Q: What does r2SCAN+rVV10 give for wurtzite-structure AlN containing 6.25 at.% zinc and 2.08 at.% molybdenum relative to total cations (stress-free, single Al₄₄Zn₃MoN₄₈ special quasirandom structure, lowest-barrier path found without constraints for polarization reversal in 48 formula units) (remark: not checked against measurements)?
A: The ferroelectric switching barrier is 81.7 meV per formula unit.

Q: What does LAK on r2SCAN geometries give for an O atom (bonded to 1 In, 1 Ga and 1 Zn; 3.95 Å from the defect) at an O vacancy (charge 0; the missing O was bonded to 1 Ga and 2 Zn; nearest metals Zn at 1.6 Å, Ga at 1.6 Å, Zn at 2.2 Å, Zn at 2.6 Å and Ga at 3.3 Å) in a-In–Ga–Zn–O with cation ratio In:Ga:Zn = 1:3:6 (remark: such values missed their lab check; a learned potential made the glass)?
A: The ¹⁷O quadrupole coupling constant (C_Q) is 4.99 MHz.

Q: What does DD-RSH-CAM give for an Y atom occupying a Ge lattice site (Y_Ge) in zinc-blende GeSi (remark: not converged with the cell's size; a charge may not be stable; this method missed its lab check)?
A: The trap level Et − Ev (+/0) is 0.17 eV, the trap depth Ec − Et (+/0) is 0.84 eV, the trap level Et − Ev (0/-) is 0.22 eV and the trap depth Ec − Et (0/-) is 0.79 eV.

Q: What does HSE06-D3(BJ)//r2SCAN+rVV10 give for the reaction C5H7O2* + H2 → Hacac + H* at a full inhibitor layer of acetylacetone (enol) (bound by Hacac + OH* → C5H7O2* + H2O; 2.8 per nm²) on wurtzite CoO(0001) with 5.7 bridging OH per nm² (a model of cobalt's native oxide) (1.40 nm² cell) (remark: r2SCAN+rVV10 missed its lab check on layers' densities and losses)?
A: The reaction energy from the separated reactants to the adsorbed products is 1.09 eV, the overall reaction energy, separated reactants to separated products is 1.77 eV, the energy of the separated products relative to the separated reactants, with surface annealing is 1.68 eV and the by-product desorption energy is 0.69 eV.

Q: What does HSE06 at r2SCAN's lattice give for a H–Sc defect pair (Hᵢ–Sc_Hf) in monoclinic HfZrO₄ (Pc) (polar orthorhombic phase, alternating Hf and Zr (001) layers, charge state -2, C1 symmetry)?
A: The length of the defect's H-Zr bond is 1.961 Å.

Q: What does LDA give for Be-substituted rutile TiO₂ (16-f.u. supercell, 1 Be_Ti, 1 oxygen vacancy) (lowest-energy config. found, stress = 0, SG P1, ideal rutile axes, a ≤ b) (remark: the same calculation in PBEsol on the r2SCAN+rVV10 structure missed its lab check; the rutile cell is partly reconstructed; the rutile cell can't hold a distortion that may lower it)?
A: The a-axis high-frequency permittivity ε∞ is 6.52, the high-frequency dielectric constant along b is 6.58 and the ε∞ along c is 7.74.

Q: What does r2SCAN molecular dynamics give for the O recoil in cubic MgO (Fm3̄m) (primary knock-on atom with 6 bonds to Mg, directed along [0.2 -0.44 1], 26° from head-on with a bonded neighbor, aimed 0.8 Å wide of the Mg atom 4.6 Å ahead, 184-atom system at 0 K) (remark: not checked against measurements)?
A: The excess energy of the relaxed damaged cell over the undamaged cell following a recoil of 42.8 eV is 10.04 eV.

Task: estimate the HSE06 on r2SCAN geometries result for an O atom (bonded to 2 In, 1 Ga and 1 Zn; 3.23 Å from the defect) at interstitial H (charge +1; as a hydroxyl; nearest metals Ga at 2.4 Å, In at 2.5 Å, Zn at 2.6 Å, In at 2.6 Å and Zn at 3.0 Å) in a-In–Ga–Zn–O with cation ratio In:Ga:Zn = 2:1:1 (remark: such values missed their lab check; a learned potential made the glass).
Answer: ¹⁷O quadrupole coupling constant (C_Q) -3.32 MHz

Task: estimate the RPBE ΔSCF on r2SCAN+rVV10 geometries result for a Co atom (bonded to 5 C and Co) of intact adsorbed dicobalt hexacarbonyl tert-butylacetylene on Ir(111) slab with a p(2×2) array of O adatoms in threefold fcc positions (¼ monolayer) (surface concentration Γ = 0.98 nm⁻²) (remark: not checked against measurements; at best metastable, as a reacted form is lower; less sure for a transition metal in a compound).
Answer: core-level Co 2p3/2 binding-energy shift (relative to Co bonded to 5 C and Co in gaseous CCTBA, after adding the adsorbate-free surface's work function) -1.26 eV

Task: estimate the RPBE//r2SCAN+rVV10 result for the ligand transfer O* + CCl4 → O-CCl3* + Cl*, which hands Cl to a top Zr atom (originally bonded to 6 O) on bare m-ZrO₂(1̄11) surface (cell area 1.33 nm²) (remark: not checked against measurements).
Answer: pre-reaction adsorption energy, negative for a bound state 0.35 eV

Q: What does LC-ωPBE-D3(BJ)/SMD//B3LYP-D4 give for the splitting of the silicon model compound Si(SiH₃)F₂-SiH₃ at the Si-Si bond by HCl in water (microsolvated by 3 additional H2O, c(preassociated etchant) = 1 mol/L, associative path) (remark: this method missed its lab check)?
A: The Gibbs free energy of the reactant complex relative to the separated reactants at 25 °C is 12.9 kJ mol⁻¹, the free energy of the adduct intermediate relative to the isolated reactants at 25 °C is 24.4 kJ mol⁻¹, the relative Gibbs energy of TS2 at 25 °C (Si-Si bond cleavage and 2 H transfers, separated reactants = 0) is 125.2 kJ mol⁻¹ and the ΔG of the product complex vs. separated reactants (25 °C) is -62.2 kJ mol⁻¹.

Task: estimate the ωB97X-D3(BJ) result for gaseous IrCp(PMe3) (name: (cyclopentadienyl)(trimethylphosphine)iridium).
Answer: Hirshfeld atomic charge of Ir -0.11 e, charge on the Cp moiety from Hirshfeld population analysis -0.09 e, Hirshfeld charge on the trimethylphosphine ligand 0.19 e, unpaired spin population on iridium from Hirshfeld analysis 1.50, Hirshfeld spin on Cp 0.35 and trimethylphosphine ligand spin population (Hirshfeld analysis) 0.15

Q: What does r2SCAN-D4//ωB97X-D3(BJ) give for the gas-phase reaction Al(CH3CH(CH3)O)(CH3)2 + Si(OH)(OSiH3)3 → Al(CH3)2(OH) + Si(OSiH3)3(OCH(CH3)2) (second reactant: a molecular model of a lone silanol; surface modeled: silica) (remark: not checked against measurements)?
A: The molar reaction enthalpy ΔrH at T = 298 K is -7.3 kJ mol⁻¹.

Q: What does RPBE give for Ge (Fd-3m) (in shear on (111) along [11-2], other stresses relaxed)?
A: The τ_true at shear strain γ = 21% is 4.77 GPa, the τ_true at shear strain γ = 24.5% is 4.94 GPa, the τ_true at shear strain γ = 28% is 4.96 GPa and the τ_true at shear strain γ = 31.5% is 4.86 GPa.

Q: What does LAK on r2SCAN geometries give for an O atom (bonded to 1 Ga and 2 Zn; 3.46 Å from the defect) at an O vacancy holding one H (charge +1; as H on metal; the missing O was bonded to 1 In, 1 Ga and 1 Zn; nearest metals Zn at 1.9 Å, Ga at 2.0 Å, In at 2.2 Å, Ga at 2.6 Å and Ga at 2.9 Å) in InGaZnO₄ (amorphous) (remark: such values missed their lab check; a learned potential made the glass; the sign means little, as η is near 1)?
A: The ¹⁷O quadrupole coupling constant (C_Q) is -3.23 MHz.

Q: What does LAK on r2SCAN geometries give for B-doped Ge (Fd-3m, 3.12 at.% substitutional B, 1.4×10²¹ cm⁻³) (neutral dopants arranged periodically, fixed undoped r2SCAN cell, without spin-orbit interaction, Ec evaluated at L) (remark: the same calculation in HSE06 missed its lab check)?
A: The calculated Eg(charged) − Eg(neutral) for the undoped host with as many holes in jellium is 0.007 eV, the optical bandgap increase of the undoped host with as many holes in a homogeneous neutralizing background is 0.881 eV, the optical effective mass for the same hole doping modelled by a uniform neutralising background instead of dopants is 0.329 m_0 and the unscreened ħω_p (undoped host, same hole concentration in jellium) is 2.39 eV.